DFT results

rhombohedral LaNiO3 (10-14) was studied in DFT (r2SCAN) (remark: on (10−14), next to Ni and O), where its barrier to splitting adsorbed H2 in r2SCAN equals 0.38 eV, its barrier to splitting gaseous H2 in r2SCAN equals 0.278 eV, its energy of H2's fragments side by side in r2SCAN equals -1.50 eV and its transition-state energy for splitting H2 in r2SCAN equals 0.28 eV.

Fe at an interstitial site (Fe_{i}) in GeAsSe [#52] was studied in the study of a defect (r²SCAN+rVV10, against HSE06's band edges), where its defect's formation energy in mid-gap, under the growth that favours it equals 1.72 eV and its interstitial's formation energy in mid-gap, from its element equals 1.45 eV.